CCSD(T)//ωB97X-D3(BJ) gives the gas-phase dissociative electron attachment e⁻ + FeH2 → FeH + H⁻ (remark: not checked against measurements; spin-contaminated) a 0 K thermochemical limit for the reaction of 2.28 eV.
ωB97M-V//ωB97X-D3(BJ) gives the gas-phase dissociative ionization e⁻ + GeMe3(OMe) → GeMe3⁺ + OCH3 + 2 e⁻ (remark: not checked against measurements) a 0 K thermochemical limit for the reaction of 10.20 eV.
ωB97M-V//ωB97X-D3(BJ) gives the gas-phase dissociative ionization e⁻ + WO2(OiPr)2 → WO(OiPr)2⁺ + O + 2 e⁻ (remark: not checked against measurements) a 0 K thermochemical limit for the reaction of 13.83 eV.
r²SCAN-D4//ωB97X-D3(BJ) predicts that the dissociative attachment of a free electron to CF2I2 (gas phase, products CFI2⁻ and F) (remark: not checked against measurements) has a 0 K thermochemical limit for the reaction of 2.12 eV.